First-principles data

Formula; Symmetry; Case; Method; Result
SrRhRuO6; P312; at T = 600 K; DFT (r2SCAN); "median free path (heat carriers) 6.3 nm; median speed (heat carriers) 2.6 km/s; median lifetime (heat carriers) 2.9 ps"
SbBO3; Cc; -; r2SCAN+rVV10; isochoric specific heat at 298 K 0.455 J/(g K)
karrooite (MgTi2O5); Cmcm; at T = 600 K; DFT (r2SCAN); "lattice thermal conductivity 5.0 W/(m K); isotopically pure lattice thermal conductivity 5.0 W/(m K); lattice thermal conductivity in 100 nm grains 3.8 W/(m K); lattice thermal diffusivity 1.5 mm²/s; isochoric heat capacity 3.34 MJ/(m³ K); heat capacity weighted anharmonic linewidth percent of frequency 6.7"
CdZnTeSe; Cc; -; r2SCAN+rVV10 and r2SCAN; "electron Frohlich coupling 0.319; electron polaron binding 7.9 meV; electron polaron mass 0.11 m_e; hole Frohlich coupling 0.644; hole polaron binding 16 meV; mean longitudinal polar phonon 25 meV"
Al2TeS2; I41md; -; r2SCAN+rVV10 and r2SCAN; mean longitudinal polar phonon 43 meV
Sr2BiRuO6; P21/c; -; DFT (r2SCAN); "mean phonon frequency (Sr) 128 cm-1; mean phonon frequency (Bi) 101 cm-1; mean phonon frequency (Ru) 250 cm-1; mean phonon frequency (O) 343 cm-1"
LaCuSe2; P21/c; -; r2SCAN+rVV10; "mean phonon frequency 125 cm-1; Debye temperature of the mean phonon frequency 239 K; widest phonon gap 0 cm-1; zero point energy 23.2 meV/atom; isochoric specific heat at 298 K 0.267 J/(g K)"
MgCd2Te3; Cc; -; r2SCAN and r2SCAN+rVV10; "electronic permittivity 6.44; ionic permittivity 2.73; refractive index 2.54; birefringence 0.006; reflectance below the gap 0.189; electronic polarisability 31.6 Å³ per formula unit"
InAl(BO3)2; R-3; -; DFT (r2SCAN); static permittivity 9
Sr5(BO3)3Cl; C2221; -; DFT (r2SCAN); "largest longitudinal e 0.20 C/m²; size of hydrostatic d 0.0 pC/N; largest thickness coupling k2 0.4 %; largest clamped film e31f 0.64 C/m²; largest harvesting figure 4.5 GPa"
AgCrHfS4; Cm; -; DFT (r2SCAN); "mean on site force constant (Ag) 32 N/m; mean on site force constant (Cr) 160 N/m; mean on site force constant (Hf) 171 N/m; mean on site force constant (S) 133 N/m"
YSi3N5; P212121; -; DFT (r2SCAN); "highest phonon frequency 1247 cm-1; highest longitudinal phonon frequency at gamma 1247 cm-1; mean phonon frequency 547 cm-1; Debye temperature of the mean phonon frequency 1049 K; widest phonon gap 69 cm-1; zero point energy 101.7 meV/atom"